Crystal & Space group & System & Functional & Result \\
\hline
PdAu(110) surface & #221 & film 9.1 angstroms in thickness & DFT (PBE) & ⟨d$_{NN}$⟩ 2.775 Å; geometric slab thickness excluding atomic radii 6.858 Å; minimum nearest-neighbour distance 2.766 Å \\
ScAlCO & #186 & neutral interstitial Sc (Sc$_{i}$), 32-atom supercell, elemental reference states & DFT (PBEsol) & formation energy 4.2 eV \\
In$_2$AlAsSb$_2$(11$\bar{2}$0) surface & #156 & film 6.7 angstroms in thickness & DFT (PBE) & ionisation energy 4.9 eV \\
Li$_2$Si$_2$O$_5$ & #37 & neutral interstitial Si (Si$_{i}$), 36 atoms/cell & DFT (PBE) & calculated maximum bandgap in the neighbourhood of the Fermi energy 2.532 eV; calculated highest occupied to lowest unoccupied eigenvalue gap 2.532 eV \\
MnPSe$_3$ & #12 & 2D sheet, 2 monolayers & DFT-LDA & work function φ 5.0 eV \\
Ti₂OSSe & P6̄m2 & V_S⁰ center (6-fold site), 30-atom simulation cell & vdW-DF-C09 & DOS near E$_F$ (about ±0.4 eV) 0.715 states/eV per atom \\
BaZrO$_3$ & #65 & neutral Zr vacancy (V$_{Zr}$), biaxially strained by +0.8% in the (110) plane, supercell of 30 atoms, pure-element chemical potentials & DFT (PBE) & formation energy 16.0 eV \\
Co$_2$Ni$_4$P$_3$ & #38 & - & DFT (PBE) & DOS near E$_F$ (about ±0.4 eV) 0.426 states/eV per atom \\
RbKTiCl6 & F-43m & - & PET-MAD-S 1.6 (machine-learned potential) & volume 27 Å3/atom \\
YSc & #187 & - & PET-OMat-S (machine-learned potential) & volume 29 Å3/atom \\
Hf2TiN3 & P-3m1 & (10-10) surface, 5.4 Å film & DFT (PBEsol) & DOS near E$_F$ (about ±0.2 eV) 0.433 states/eV per atom \\
Cu$_3$TaTe$_3$Se & #160 & - & PET-OMat-S+D3(BJ) (machine-learned potential) & formation energy from the elements -0.2 eV atom⁻¹ \\
InGa3As3Sb & Cm & (010) surface, 8.3 Å film & DFT (PBEsol) & surface energy per unit area 0.5 J m-2 \\
Hf$_3$Zr$_2$Sn & #25 & Sc at the Zr position (Sc$_{Zr}$) (site 3 of 3), sublattice concentration 1/8 & vdW-DF-cx & DOS near E$_F$ (about ±0.4 eV) 0.924 states/eV per atom \\
Mg$_2$CdZn$_3$S$_3$Se$_3$ & #157 & - & HSE06 hybrid DFT & calculated bandgap 2.4 eV \\
PtCdAl$_2$(10$\bar{1}$0) surface & #164 & film 3.6 angstroms in thickness & PET-OMAD-S (machine-learned potential) & surface energy per unit area 1.1 J m-2 \\